[HSE06 ΔSCF on r2SCAN+rVV10 geometries] AlN(0001) slab with three F adatoms per four first-layer Al atoms, surface Al atom (bonded to F and 3 N; 1.7 Å below the adsorbate-free surface's top heavy atom) beside intact adsorbed HBr, 1.00 nm⁻² coverage (remark: its lab check passed, but had no case like this; the slab has an unscreened polarization field; the slab's own field lowers the top's lines by roughly 0.55 eV against the substrate's; at best metastable, as a reacted form is lower; a bond of the surface opens): ΔEB(Al 2p3/2) relative to the substrate line = -0.32 eV
[RPBE//rev-vdW-DF2] H abstraction from CH3CH2I* forming CH2CH2I* and H* on Ir(111) functionalized with 3.1 acac per nm², 1.61 nm² cell, acac: acetylacetonate (remark: the layer rearranges into a higher form than its reference, and a lower one may exist; an adsorbed state may be short-lived; the layer rearranges into a lower form than its reference; the layer has a lower arrangement that the search missed; the barrier may be too high, as the path starts above the reactants' lowest state; the search may have missed a lower arrangement of the layer): transition-state energy relative to the separately adsorbed products = 1.05 eV